Task: estimate the DFT (PBEsol) result for orthorhombic LaSO (Cmce) (ε_[100] = +1.5%, uniaxial) (remark: doubtful).
Answer: hole mass (harmonic mean over directions) 0.831 m_e

Q: What does DFT (PBEsol) give for monoclinic hafnium zirconate (HfZrO<sub>4</sub>) (P2<sub>1</sub>/m) (remark: doubtful)?
A: The hole mass (harmonic mean over directions) is 1.413 m_e.